First-principles data

## ferroelectric orthorhombic hafnium(IV) oxide, N_O-N_O pair, charge -1, spin 1/2, on the O site with 3 Hf at a mean 2.10 Å and the O site with 4 Hf at a mean 2.18 Å, about C1 symmetry, nucleus: Hf with 2 N at 2.10 to 2.15 Å and 5 O at 2.12 to 2.21 Å, 2.1 Å from the atom with the most spin
HSE results
remark: this charge is never the stable one; the electron may be partly the host's own
net spin within the atom's Voronoi cell: -0.011 electrons
integrated s spin density inside the atomic PAW sphere: -0.001 electrons
p-projected spin magnetization within the atom's PAW sphere: -0.001 electrons
N_d↑ − N_d↓ in the atom's PAW sphere: -0.012 electrons